First-principles data

reaction Si(OH)3-OH + H2O (Si–O cleavage, aq), 3 additional explicit water molecules, pure water, associative mechanism; ωB97M-V/C-PCM//B3LYP-D4 (remark: this method missed its lab check); free energy of the pre-reaction complex with respect to the isolated reactants at 25 °C: 9.4 kJ mol⁻¹; Gibbs free energy of the first intermediate (adduct) relative to the separated reactants at 25 °C: 59.4 kJ mol⁻¹; ΔG(separated reactants → adduct Int2) at 25 °C: 98.7 kJ mol⁻¹; G(INT3, adduct) − G(separated reactants) at 25 °C: 60.9 kJ mol⁻¹; Gibbs free energy of the fourth transition state (Si-O bond cleavage) relative to the separated reactants at 25 °C: 60.9 kJ mol⁻¹; product-complex free energy at 25 °C, referenced to the free reactants: 9.2 kJ mol⁻¹